{"formula": "monoclinic ZrO2", "sg": "P2_1/c", "case": "substitutional Ni on the Zr site (Ni_{Zr})", "xc": "DD-RSH-CAM", "d_min(Ni–O), q = +2 [angstrom]": 1.94, "Δr(Ni) from the lattice site, q = +2 [angstrom]": 0.45, "d_min(Ni–O), q = +1 [angstrom]": 1.86, "Δr(Ni) from the lattice site, q = +1 [angstrom]": 0.48, "d_min(Ni–O), q = -2 [angstrom]": 2.00, "Δr(Ni) from the lattice site, q = -2 [angstrom]": 0.24}